Formula	Space group	System	Theory	Remark	Magnetic moment [μB per atom]	experiment
L11 NiCu	-	-	DFT (PBE)	doubtful	0.10	-
Bi2RuFeO6	Pmm2, #25	-	DFT-LDA	doubtful	0.33	-
SnReSe4	P2/m	at 1.5 GPa	DFT (PBE)	-	0.00	-
PdNi5	P-6m2, #187	-	LDA (VWN)	-	0.59	-
SmSbTe	P4/nmm, #129	applied [110]–[001] shear of +2.25%	r2SCAN meta-GGA	-	1.75	-
Ba2LaRuO6	C2/m, #12	-	r2SCAN meta-GGA	-	0.30	-
Rb2V8O17	C2/m, #12	-	PBE+U	-	0.30	-
Fe2CoPd	P4/mmm, #123	-	r²SCAN+rVV10	-	1.98	-
MoTa2VO8	Cm, #8	-1% equibiaxial strain in (001)	DFT (PBE)	-	0.25	-
rhombohedral BFO	R3c, #161	-	DFT (PBE)	not the ground state	0.78	BiFeO3 (perovskite): saturation moment per atom 0.01 μB (in a saturating field, 5 K, weak ferromagnetism of canted antiferromagnet, epitaxial film, SQUID magnetometry)
rutile-type vanadium(II) fluoride	-	+0.5% equibiaxial strain in (001)	DFT (PBEsol)	-	1.00	-
Zr4Cr3N7	C2/m, #12	-	DFT-LDA	-	0.53	-